Calculated properties

Crystal	Symmetry	Case	Theory	Remark	Result
IrAl	Pm-3m, #221	bound F–vacancy pair, with the vacancy on the Ir site,, F next to 6 Al, including the vacancy's formation, F taken from HF with release of H2, removed Ir referred to the pure element	DFT-r2SCAN	not checked against measurements; the real crystal is probably full of vacancies, unlike this ideal one	energy of solution ΔE_sol (ZPE not included) 1.99 eV; solution energy E_sol including zero-point energy 1.91 eV
Ga_i in amorphous Ta36Si14N50	-	relaxed from the largest voids, mean over sites	DFT-r2SCAN	not checked against measurements; a learned potential made the glass; the glass settled further at some sites	dissolution energy relative to bulk Ga 0.93 eV
an extra Na atom in amorphous SiO2 of low density	-	charge +1, Fermi level at mid-gap, mean over cells' lowest sites	HSE06 on r2SCAN geometries	not checked against measurements; the glass is a bond-switching model	solution energy relative to an isolated Na atom -2.90 eV
In_i in amorphous Si4O5N2	-	charge +3, Fermi level at mid-gap, mean over cells' lowest sites	HSE06 on r2SCAN geometries	not checked against measurements; a learned potential made the glass	solution energy relative to an isolated In atom 3.34 eV
interstitial In atom in amorphous SiOC with 9% C and no H	-	charge 0, mean over cells' lowest sites	r2SCAN+rVV10 on r2SCAN geometries	not checked against measurements; the glass is a bond-switching model; charge or spin leaves the guest in some cells	dissolution energy relative to bulk In 1.48 eV; solution energy relative to an isolated In atom -1.16 eV
an extra Bi atom in organosilicate glass (SiCOH) with one methyl group to each Si	-	charge -1, Fermi level at mid-gap, mean over cells' lowest sites	DFT-r2SCAN	not checked against measurements; the glass is a bond-switching model	dissolution energy relative to bulk Bi 3.90 eV; solution energy relative to an isolated Bi atom 1.62 eV
Si4O5N2 in non-crystalline form	-	one H2O molecule, at one cell's lowest site, centred 2.3 Å from the nearest atom of the undisturbed glass, closest contact H to O 1.82 Å	rev-vdW-DF2 on r2SCAN+rVV10 geometries	not checked against measurements; a learned potential made the glass; for the intact gas, which may also react with the glass	insertion energy (from the gas phase, negative when bound) -0.58 eV
carbon-doped oxide (SiCOH) with one CH3 for every three Si (amorphous Si30C10O55H30 model)	-	one H2O molecule, at one cell's lowest site, centred 2.47 Å from the nearest atom of the undisturbed glass, closest contact H to O 1.90 Å	r2SCAN+rVV10	not checked against measurements; the glass is a bond-switching model	insertion energy (from the gas phase, negative when bound) -0.51 eV; change in zero-point energy on dissolution 0.09 eV
hydrogenated amorphous SiCN with 21 atomic percent hydrogen (simulated as Si46N32C26H28)	-	one CO molecule, at one cell's lowest site, centred 2.16 Å from the nearest atom of the undisturbed glass, closest contact O to H 2.48 Å	rev-vdW-DF2 on r2SCAN+rVV10 geometries	not checked against measurements; the glass is a bond-switching model; bonds of the glass change; for the intact gas, which may also react with the glass; counted from a lower form of the glass	insertion energy (from the gas phase, negative when bound) -0.34 eV
an extra Al atom in amorphous Na2Si2O5	-	charge 0, mean over cells' lowest sites	HSE06 on r2SCAN geometries	not checked against measurements; a learned potential made the glass; charge or spin leaves the guest in some cells	solution energy relative to an isolated Al atom -2.72 eV
amorphous Si36O75H6 cell representing SiO2 with one OH per six silicon atoms	-	one Ne atom, at one cell's lowest site, centred 2.92 Å from the nearest atom of the undisturbed glass, closest contact Ne to O 2.94 Å	rev-vdW-DF2 on r2SCAN+rVV10 geometries	not checked against measurements; the glass is a bond-switching model	insertion energy (from the gas phase, negative when bound) -0.09 eV
TiSi2	Fddd, #70	interstitial P, most stable site, P taken from PH3 with release of H2	r2SCAN+rVV10 on rescaled r2SCAN geometries	not checked against measurements; a lower, broken-up form of the interstitial isn't counted	energy of solution ΔE_sol (ZPE not included) 2.07 eV; ZPE-corrected solution energy (ZPE from r2SCAN) 1.88 eV